- monoclinic ZrO$_2$($\bar{1}$11) hydroxylated to 4.5 bridged OH groups/nm², surface Zr atom (bonded to 6 O, and to Se of the adsorbate; 1.7 Å below the adsorbate-free surface's top heavy atom) beside reacted H2Se (split into HSe (on Zr) and H (on O)), adsorbed at a surface density of 0.75 × 10¹⁴ per cm²: r2SCAN ΔSCF on r2SCAN+rVV10 geometries (remark: its lab check passed, but had no case like this; other products may be lower; less sure for a transition metal in a compound) Zr 3d5/2 relative binding energy (substrate line set to zero) -0.12 eV, initial-state term of ΔE$_B$(Zr 3d5/2) relative to the substrate line -0.04 eV, Zr 3d5/2 XPS shift due to final-state effects, measured from the substrate's own peak -0.08 eV
- hydroxyl-terminated hexagonal La$_2$O$_3$(0001) with a surface OH density of 10.0 nm⁻², Zr atom (in C7H11NZr; bonded to N and 5 C, and to 3 O of the surface) of the adsorbed product of the step O-H* + O-Zr(C5H5)(NMe2)2* → (O)2Zr(C5H5)(NMe2)* + HNMe2 (earlier: ZrCp(NMe2)3 binds at O-H and loses NMe2 as HNMe2), adsorbed at a surface density of 0.83 × 10¹⁴ per cm²: HSE06 ΔSCF on r2SCAN+rVV10 geometries (remark: not checked against measurements; one of several forms of this termination; the surface is metastable, as it has a lower form; the product may have lower forms; a little less sure, as it converged slowly; less sure for a transition metal in a compound) Zr 3d5/2 chemical shift relative to Zr bonded to 3 N and 5 C in gaseous cyclopentadienyltris(dimethylamido)zirconium -1.24 eV